Computed values

| crystal | space group | functional | result |
|---|---|---|---|
| LaNiAsN | P4/nmm | r²SCAN | occupation n_5d per La atom 1.7; band center ε_5d − EF of occupied La states -3.39 eV; occupation n_4f per La atom 0.2; band center ε_4f − EF of occupied La states -2.42 eV; occupation n_3d per Ni atom 8.9; band center ε_3d − EF of occupied Ni states -2.24 eV |
| Rh2IrSn4 | C2/m | r²SCAN | occupation n_5p per Sn atom 2.4; band center ε_5p − EF of occupied Sn states -3.16 eV |
| Ce3Ni2Ga2 | Pbcm | r²SCAN | occupation n_5d per Ce atom 2.3; band center ε_5d − EF of occupied Ce states -2.04 eV; occupation n_4f per Ce atom 1.1; band center ε_4f − EF of occupied Ce states -0.42 eV; occupation n_3d per Ni atom 8.8; band center ε_3d − EF of occupied Ni states -2.12 eV |
| La2Ni3AuSb4 | P-4m2 | r²SCAN | occupation n_5d per La atom 2.3; band center ε_5d − EF of occupied La states -2.91 eV; occupation n_4f per La atom 0.2; band center ε_4f − EF of occupied La states -1.74 eV; occupation n_3d per Ni atom 9.0; band center ε_3d − EF of occupied Ni states -1.92 eV |